First-principles data

Crystal; Case; Method; Remark; Energy of the substitutional Bi above the most stable state of Bi there [eV]; Energy of the pair of substitutional Bi and a vacancy on Cu sites above the most stable state of Bi there [eV]
Bi transport along the coincidence interface of Cu(111) with TaN(0001) of WC type, N-terminated; 4:3 coincidence cell, rotation angle 30°, TaN strained by -0.6% and -0.6%; DFT-PBEsol; "the same calculation in r2SCAN missed its lab check; an idealized interface"; 0.15; 0.00